{"compound": "trigonal Ta₂C(0001) on top of cubic Li₂AgSb(110)", "method": "r2SCAN+rVV10", "shortest interatomic distance across the interface [Å]": 2.79, "interface dipole barrier [eV]": 1.41}
{"compound": "hexagonal WC(101̄0) on top of orthorhombic PbZrO₃(001)", "method": "r2SCAN+rVV10", "shortest interatomic distance across the interface [Å]": 2.22, "interface dipole barrier [eV]": 1.55}
{"compound": "antiperovskite K₃AuO(100) on top of orthorhombic AlGaN₂(100) [wurtzite (11-20)]", "method": "r2SCAN+rVV10", "shortest interatomic distance across the interface [Å]": 1.82}
{"compound": "hexagonal Zr(101̄1) on top of cubic InP(110)", "method": "r2SCAN+rVV10", "shortest interatomic distance across the interface [Å]": 2.47, "interface dipole barrier [eV]": -0.954}
{"compound": "fcc Ag(100) on top of defect chalcopyrite ZnAl₂Te₄(100), lattice match 2", "method": "r2SCAN+rVV10", "shortest interatomic distance across the interface [Å]": 2.59, "interface dipole barrier [eV]": -1.06}
{"compound": "Ccce AuSn4(001) on I4/mmm Bi2O2Se(112)", "method": "r2SCAN+rVV10", "shortest interatomic distance across the interface [Å]": 2.19, "interface dipole barrier [eV]": 0.649}
{"compound": "fcc Au(111) on top of rhombohedral NiCl₂(0001)", "method": "r2SCAN+rVV10", "shortest interatomic distance across the interface [Å]": 3.26, "interface dipole barrier [eV]": 0.0394}
{"compound": "Heusler Co₂FeSi(100) on top of tetragonal BaTiO₃(100), lattice match 2", "method": "r2SCAN+rVV10", "shortest interatomic distance across the interface [Å]": 1.90, "interface dipole barrier [eV]": -0.746}
{"compound": "Pm-3m TmIn3(100) on P63cm GdInO3(10-10)", "method": "r2SCAN+rVV10", "shortest interatomic distance across the interface [Å]": 2.10, "interface dipole barrier [eV]": 0.860}
{"compound": "Fm-3m Al(100) on I4/mmm Ba2SnO4(001), fit 2", "method": "r2SCAN+rVV10", "shortest interatomic distance across the interface [Å]": 1.88, "interface dipole barrier [eV]": 4.04}
{"compound": "fcc Ni(111) on top of tetragonal CuAlS₂(101)", "method": "r2SCAN+rVV10", "shortest interatomic distance across the interface [Å]": 2.19, "interface dipole barrier [eV]": -0.0608}
{"compound": "fcc Au(110) on top of perovskite LaLuO₃(100)", "method": "r2SCAN+rVV10", "shortest interatomic distance across the interface [Å]": 2.14, "interface dipole barrier [eV]": 1.16}